isolated Mg atom adsorbed at the B-type ledge of Ag(111) (triangular microfacet geometry) by RPBE => energy at the lower step edge relative to the terrace -0.442 eV
isolated Bi atom adsorbed at the B-type ledge of Rh(111) (triangular microfacet geometry) by GGA-PBEsol => energy at the lower step edge relative to the terrace -0.717 eV
single hafnium adatom at an A-type step, with its square microfacet, on Pd(111) by r2SCAN+rVV10 (remark: the adatom is metastable, as it's lower once it enters or rearranges the surface; the slab's magnetism may be an artefact) => energy at the lower step edge relative to the terrace -1.484 eV
single hafnium adatom at an A-type step, with its square microfacet, on Ni(111) by RPBE => energy at the lower step edge relative to the terrace -1.035 eV
isolated Au atom adsorbed at the B-type ledge of Zn(0001) (triangular microfacet geometry) by r2SCAN+rVV10 (remark: the adatom is metastable, as it's lower once it enters or rearranges the surface) => energy at the lower step edge relative to the terrace -1.049 eV
isolated Fe atom adsorbed at the B-type ledge of Ru(0001) (triangular microfacet geometry) by RPBE => energy at the lower step edge relative to the terrace -0.525 eV
isolated Ti atom adsorbed at the B-type ledge of Ir(111) (triangular microfacet geometry) by GGA-PBEsol => energy at the lower step edge relative to the terrace -0.702 eV
isolated Mg atom adsorbed at the B-type ledge of Ti(0001) (triangular microfacet geometry) by RPBE => energy at the lower step edge relative to the terrace -0.245 eV
isolated W atom adsorbed at the B-type ledge of Cu(111) (triangular microfacet geometry) by RPBE (remark: the adatom is metastable, as it's lower once it enters or rearranges the surface; functionals disagree on its spin) => energy at the lower step edge relative to the terrace -0.970 eV
single Fe adatom at a close-packed step of Nb(110) by GGA-PBEsol (remark: the adatom is metastable, as it's lower once it enters or rearranges the surface) => energy at the lower step edge relative to the terrace -0.797 eV